Q: What does r2SCAN give for GaNiY2 [P21/m]?
A: The interband ε2 (3 eV) is 8.3 and the interband ε2 (5 eV) is 6.2.

Task: estimate the r2SCAN result for Zr2RhAu3 [P4mm].
Answer: interband ε2 (3 eV) 20 and interband ε2 (5 eV) 11

Task: estimate the r2SCAN result for Y4GePSe2 [P2/m].
Answer: interband ε2 (3 eV) 7.6 and interband ε2 (5 eV) 7.2

Task: estimate the r2SCAN result for VYGe [P4/nmm].
Answer: interband ε2 (3 eV) 10 and interband ε2 (5 eV) 9.1